First-principles data

[r²SCAN+rVV10] monoclinic Mo2SnO5 (C2/c, monoclinic): volume = 13 Å3/atom
[DFT-r2SCAN] PaMnAl (Imma): volume = 18 Å3/atom
[DFT-r2SCAN] HfRu3 (Pm-3m): volume = 15 Å3/atom
[r²SCAN+rVV10] 2H-niobium disulfide: volume = 20 Å3/atom
[DFT-r2SCAN] cubic PdCoFe2 (Fm-3m, cubic): volume = 13 Å3/atom
[DFT-r2SCAN] orthorhombic ZnTa2Zr (Pmma, orthorhombic): volume = 18 Å3/atom
[DFT-r2SCAN] CaCr2Bi2 (P21/m): volume = 24 Å3/atom
[DFT-r2SCAN] Ta4Cr5B8 (I4/m): volume = 10 Å3/atom
[r²SCAN+rVV10] trigonal Cu5Se3 (P-3m1, trigonal): volume = 17 Å3/atom
[r²SCAN+rVV10] CuZrSbO5 (Cmc21): volume = 13 Å3/atom
[DFT-r2SCAN] monoclinic GaBa2O3 (C2/m, monoclinic): volume = 20 Å3/atom
[r²SCAN+rVV10] LiGdHfO4 (Pnma): volume = 12 Å3/atom
[r²SCAN+U] triclinic Al6Ni2O11 (P-1, triclinic): volume = 9 Å3/atom
[DFT-r2SCAN] orthorhombic Re3ThO3 (Cmme, orthorhombic): volume = 14 Å3/atom
[DFT-r2SCAN] trigonal CuCo4C4 (P-3m1, trigonal): volume = 11 Å3/atom
[r²SCAN+rVV10] monoclinic VPtSbS6 (P21/m, monoclinic): volume = 20 Å3/atom
[DFT-r2SCAN] orthorhombic SnPdGe (Cmce, orthorhombic): volume = 20 Å3/atom
[DFT-r2SCAN] triclinic HgTiNa (P-1, triclinic): volume = 23 Å3/atom
[r²SCAN+rVV10] hexagonal AlO4N (P63, hexagonal): volume = 13 Å3/atom
[DFT-r2SCAN] tetragonal Pt4Ge (P4/nmm, tetragonal): volume = 16 Å3/atom
[r²SCAN+U] NiRuTaO6 (Pmn21): volume = 11 Å3/atom
[DFT-r2SCAN] orthorhombic Al5NiMg (Cmc21, orthorhombic): volume = 16 Å3/atom
[r²SCAN+rVV10] rhombohedral Mg2BiSe3F (R-3, rhombohedral): volume = 22 Å3/atom
[r²SCAN+rVV10] hexagonal MoNbCo2S6 (P63/mmc, hexagonal): volume = 17 Å3/atom